First-principles data

Task: estimate the r²SCAN+rVV10 result for VCsAt3 in P6_3/mmc.
Answer: abs(m_spin) on V (SOC) 2.69 Bohr magnetons